Simulation summary

## the gas-phase dissociative ionization e⁻ + CHF=CH → C2H2 + F⁺ + 2 e⁻, parent molecule: 2-fluorovinyl radical
CCSD(T)//ωB97X-D3(BJ) results
remark: not checked against measurements
thermochemical threshold at 0 K: 19.19 eV